NO2 (P21/m)
functional: r²SCAN+D4
theoretical density: 1.99 g cm⁻³
E_compound − E_competing phases: 99 meV per atom
measured: NO2 (solid, Im-3): density 1.979 g/cm³ (78 K)

Sr3YV2O8 (Cm)
functional: DFT-r2SCAN
theoretical density: 5.32 g cm⁻³
E_compound − E_competing phases: 12 meV per atom
cohesive energy: 6.10 eV/atom

V2SiO5 (Fddd)
functional: r²SCAN+U
theoretical density: 3.88 g cm⁻³
E_compound − E_competing phases: -17 meV per atom

Cu2MgSiS4 (Cmcm)
functional: DFT-r2SCAN
theoretical density: 3.28 g cm⁻³
cohesive energy: 4.04 eV/atom
measured: Cu2MgSiS4 (phase not stated): density 3.392 g/cm³ (X-ray density, orthorhombic)

RbY2F7 (Fd-3m)
functional: DFT-PBE
theoretical density: 3.85 g cm⁻³
E_compound − E_competing phases: 32 meV per atom
cohesive energy: 5.58 eV/atom

NBr3Cl2 (R3m)
functional: r²SCAN+D3
theoretical density: 3.38 g cm⁻³

TmCu2In (Fm-3m)
functional: DFT-r2SCAN
theoretical density: 9.85 g cm⁻³
E_compound − E_competing phases: 35 meV per atom
N(EF): 0.32 per eV per atom

MnNiP (F-43m)
functional: DFT-PBE
theoretical density: 5.88 g cm⁻³
E_compound − E_competing phases: 261 meV per atom
cohesive energy: 4.34 eV/atom
N(EF): 0.29 per eV per atom

Fe3GeH (Pm-3m)
functional: DFT-r2SCAN
theoretical density: 7.79 g cm⁻³
E_compound − E_competing phases: 63 meV per atom
cohesive energy: 4.04 eV/atom
N(EF): 0.48 per eV per atom

In2ZrBr6 (P-3)
functional: r²SCAN+rVV10
theoretical density: 4.64 g cm⁻³
cohesive energy: 3.47 eV/atom

LiMn2Se2S (Cmc21)
functional: DFT-r2SCAN
theoretical density: 3.65 g cm⁻³
cohesive energy: 3.64 eV/atom
N(EF): 0.369 per eV per atom

TlCuS (Pnma)
functional: r²SCAN+rVV10
theoretical density: 7.95 g cm⁻³
E_compound − E_competing phases: -17 meV per atom
cohesive energy: 3.54 eV/atom